Formula, System, Method, Remark, "−E_ads, relative to the free atom (positive for stable adsorption) [eV]"
single Ag adatom on a MoSe2 monolayer, unreacted with the surface, HSE06+D3(BJ)//r²SCAN+rVV10, the same calculation in r2SCAN+rVV10 missed its lab check, 0.87